First-principles data

Ba2AuSb in Fm-3m; rVV10 (remark: doubtful: it includes the strain energy of another functional's geometry); enthalpy of formation -1.02 eV/atom
cubic Cr2Co in Fd-3m, #227, -1% biaxial strain parallel to (111); HSE06 (remark: doubtful: the average over energy may be far from the value at the Fermi level itself, and can even change the other way); DOS near EF (about ±0.2 eV) 0.474 states/eV per atom